When BaSrHfZrO6 (space group P4/nmm) is calculated with DFT (PBEsol), the a is 5.860 Å, the lattice constant c is 8.286 Å, the ρ_calc is 6.895 g cm⁻³ and the average nearest-neighbor distance ⟨dNN⟩ is 2.228 Å. We ran DFT (LDA) on GaBNAs (space group P-6m2) and found that its formation energy per atom is 0.13 eV/atom.